First-principles data

C12H4N4S3 [Pna2_1] (at p = 3 GPa) was studied in HSE06+D3(BJ), where its calculated smallest direct gap equals 1.794 eV.

Hf2GeSiO8 [I-4] was studied in GGA-PBEsol, where its mean atomic volume equals 9.9 Å3/atom.